Relaxed structures from a DFT study of the reaction TiBr4* → TiBr3* + Br* on Si-terminated C54-TiSi2(111) precovered with 8.8 CH3 per nm²

They can include metastable forms and reference structures, such as a clean host or a free molecule. Learned potentials proposed many of the starting structures, and made any amorphous part.

A slab (C12H36Si48Ti24), relaxed in rev-vdW-DF2 with the first 30 atoms held:
120
Lattice="11.8869 0 0 -3.2621 11.4608 0 0 0 27.5" pbc="T T F"
Si 0.07 2.651 6
Si 6.014 2.651 6
Si 2.945 6.471 6
Si 8.889 6.471 6
Si -0.123 10.292 6
Si 5.82 10.292 6
Si 3.042 1.896 6.934
Si 8.986 1.896 6.934
Si -0.026 5.716 6.934
Si 5.917 5.716 6.934
Si 2.849 9.536 6.934
Si 8.792 9.536 6.934
Ti 5.072 0.384 7.256
Ti 11.016 0.384 7.256
Ti 2.004 4.204 7.256
Ti 7.947 4.204 7.256
Ti -1.065 8.024 7.256
Ti 4.879 8.024 7.256
Ti -0.968 3.448 8.19
Ti 4.975 3.448 8.19
Ti 1.907 7.269 8.19
Ti 7.85 7.269 8.19
Ti -1.162 11.089 8.19
Ti 4.782 11.089 8.19
Si 1.062 1.936 8.512
Si 7.005 1.936 8.512
Si 3.937 5.757 8.512
Si 9.88 5.757 8.512
Si 0.868 9.577 8.512
Si 6.812 9.577 8.512
Si 6.824 5.025 9.441
Si 3.98 1.198 9.45
Si 9.936 1.218 9.46
Si 0.916 5.047 9.457
Si -2.134 8.845 9.456
Si 3.84 8.843 9.487
Si 2.906 3.447 9.713
Si 8.845 3.452 9.697
Si -0.157 7.285 9.739
Si 2.712 11.046 9.707
Si 8.67 11.076 9.712
Si 5.823 7.286 9.789
Si 8.716 6.413 10.409
Si -0.042 2.712 10.514
Si 5.887 2.704 10.525
Si 2.879 6.464 10.511
Si -0.182 10.318 10.724
Si 5.76 10.388 10.671
Ti 1.943 1.196 11.076
Ti 7.902 1.227 11.084
Ti -1.052 4.993 11.089
Ti 7.755 8.723 11.145
Ti 4.911 5.016 11.174
Ti 1.834 8.697 11.212
Ti 10.905 0.395 11.904
Ti 4.927 0.461 11.853
Ti 1.893 4.236 11.898
Ti 7.792 4.201 11.872
Ti -1.137 8.069 11.931
Ti 4.917 8.176 11.99
Si -2.255 10.329 12.094
Si 3.638 10.425 12.088
Si 9.803 2.733 12.345
Si 3.912 2.767 12.312
Si 0.691 6.458 12.534
Si 8.882 6.514 12.646
Si 6.253 2.425 13.039
Si 0.289 2.516 13.007
Si 6.485 6.251 12.963
Si 3.095 6.459 12.956
H 3.312 0.607 13.225
Si 1.642 9.885 13.52
Si 6.915 9.515 13.62
H 9.029 0.362 14.022
H 10.811 0.627 13.994
C 3.245 3.331 14.047
H 2.321 3.959 14.045
H 8.273 4.081 14.047
H 4.474 8.28 13.994
C 0.397 11.294 13.967
C 9.226 3.498 14.057
H -0.876 7.938 14.129
C -0.129 7.099 14.199
H -0.553 10.762 14.16
C 6.739 11.353 14.216
C 5.198 9.038 14.396
H 9.995 4.174 14.455
H 2.987 2.446 14.645
H 4.009 3.921 14.565
H 4.627 9.947 14.605
H -0.662 6.28 14.706
H 9.04 2.677 14.767
H 3.976 0.359 14.877
C 6.502 5.974 14.889
C 3.063 6.344 14.899
H 0.663 7.489 14.851
H 8.481 7.927 14.91
H 9.043 9.61 14.918
C 6.355 2.167 14.955
C 0.333 2.378 14.953
C 8.149 8.97 14.982
H 7.034 1.319 15.146
H 5.904 5.074 15.104
H 2.288 5.636 15.221
H 7.524 5.777 15.245
H 0.982 1.537 15.25
H 4.029 6.016 15.299
H 2.83 7.315 15.341
H 6.851 11.242 15.308
H 5.368 1.907 15.364
H 11.22 2.194 15.367
H 0.727 3.298 15.408
H 5.474 8.587 15.364
C 2.184 9.731 15.36
H 6.737 3.042 15.501
H 6.099 6.798 15.49
H 2.978 9.024 15.602
H 2.508 10.73 15.692
H 1.289 9.465 15.947
H 7.685 9.126 15.972
